compound & symmetry & method & V/N [A^3/atom] \\
\hline
TiCrC$_2$ & R3m, no. 160 & r2SCAN+rVV10 & 9.2 \\